compound  theory  remark  result
surface reaction CH3NH2_ads → CH3_ads + NH2_ads over Ru(10-15)  RPBE//rev-vdW-DF2  -  reaction barrier measured from the adsorbed reactant 1.86 eV; TS energy vs. gas-phase reactant 0.99 eV
the reaction SiHOC(CH3)(CHC(CH3)(O))* → SiOC(CH3)(CHC(CH3)(O))* + H* on Mo(321)  optB88-vdW//rev-vdW-DF2  the same calculation in rev-vdW-DF2 missed its lab check  reaction barrier measured from the adsorbed reactant 0.05 eV